## monoclinic AlCu₃ in C2/m
r²SCAN results
shear modulus: 49 GPa
Young's modulus E: 133 GPa
experimental value: AlCu3 (bcc, Im-3m): Young's modulus = 81.4 GPa (polycrystal, 873 K)

## cubic SiB₄As₃ in P-43m
r²SCAN results
shear modulus: 100 GPa
Young's modulus E: 243 GPa

## trigonal Be₂TiC₂ in P-3m1
r²SCAN results
shear modulus: 231 GPa
Young's modulus E: 521 GPa

## rhombohedral InBiTl₂S₄ in R-3m
r²SCAN results
shear modulus: 23 GPa
Young's modulus E: 59 GPa

## half-Heusler SnCuMg
r²SCAN results
shear modulus: 41 GPa
Young's modulus E: 104 GPa

## BaV4O9 in P4/n
r²SCAN+U results
shear modulus: 33 GPa
Young's modulus E: 81 GPa

## monoclinic Mo₃V₂O₁₄ in P2/c
r²SCAN+U results
shear modulus: 34 GPa
Young's modulus E: 86 GPa

## wurtzite lithium fluoride
r²SCAN results
shear modulus: 21.8 GPa
Young's modulus E: 58.1 GPa
experimental value: LiF (Fm-3m): shear modulus = 45.8 GPa (single crystal, geometric mean [C44(C11-C12)/2]^1/2 from single-crystal stiffnesses); LiF (NaCl structure, Fm-3m): Young's modulus = 118.64 GPa (polycrystal, 298 K, Voigt-Reuss-Hill average of single-crystal constants, from single-crystal elastic constants)

## cubic Mg₆GeO₈ in Fm-3m
r²SCAN results
shear modulus: 113 GPa
Young's modulus E: 272 GPa

## tetragonal YGe₂ in I4₁/amd
GGA-PBEsol results
shear modulus: 23 GPa
Young's modulus E: 63 GPa

## GeSO4 in Pnma
r²SCAN+rVV10 results
shear modulus: 22 GPa
Young's modulus E: 53 GPa

## orthorhombic V₄CeO₁₂ in Pbcn
r²SCAN results
shear modulus: 19 GPa
Young's modulus E: 44 GPa

## SiOSe in I212121
r²SCAN+rVV10 results
shear modulus: 29 GPa
Young's modulus E: 68 GPa

## ScTi7O12 in Pca21
r²SCAN results
shear modulus: 73 GPa
Young's modulus E: 193 GPa

## triclinic N₂H₈K₁₀NaZn₆RhF₂₈ in P1
r²SCAN+rVV10 results
shear modulus: 25 GPa
Young's modulus E: 66 GPa

## orthorhombic Ni₆Dy₃CaP₆O₂ in Pmma
r²SCAN results
shear modulus: 44 GPa
Young's modulus E: 114 GPa